DFT results

compound, symmetry, system, theory, result
Rh-Pt compound Rh₂Pt, Pnma, "neutral vacant platinum site (Va_Pt), supercell size: 24 atoms", HSE06 hybrid DFT, density of states within about 0.4 eV of the Fermi level 1.056 states/eV per atom
Zn-Ga-Al compound Zn₂Ga₃Al₆, R-3m, "neutral vacant gallium site (Va_Ga) (site 1 of 2), supercell size: 44 atoms", vdW-DF2, density of states within about 0.4 eV of the Fermi level 0.365 states/eV per atom
Sc9Ga3O2, P-3m1, "neutral Sc vacancy (13-fold site), 28-atom cell", HSE06 hybrid DFT, density of states within about 0.4 eV of the Fermi level 0.635 states/eV per atom
barium tantalum oxide (Ba₃Ta₄O₁₂), Im-3m, "bismuth substituting for tantalum (Bi_Ta), substitution level 1/8", HSE06 hybrid DFT, density of states within about 0.4 eV of the Fermi level 0.080 states/eV per atom
iron silicide (Fe₅Si), P2/m, -, r2SCAN meta-GGA, density of states within about 0.4 eV of the Fermi level 0.649 states/eV per atom; spin polarisation near the Fermi level -29.51 %; largest spin moment on one atom 2.597 μB
Sc₄CSe₂S, Cmmm, -, r2SCAN meta-GGA, density of states within about 0.4 eV of the Fermi level 0.348 states/eV per atom; shear modulus (Hill average) 67.68 GPa; Young's modulus (Hill average) 166.1 GPa; energy of mixing from Sc4CSe3 and Sc4CS3 in the Cmmm structure 60.39 meV/atom; Poisson's ratio (Hill average) 0.227; longitudinal speed of sound in a polycrystal 6.591 km/s
Rh3S8, R-3, -, BEEF-vdW, density of states within about 0.4 eV of the Fermi level 0.346 states/eV per atom
cobalt aluminum germanide (Co₇Al₁₁Ge), P1, middle dopant pair, vdW-DF2, density of states within about 0.4 eV of the Fermi level 0.518 states/eV per atom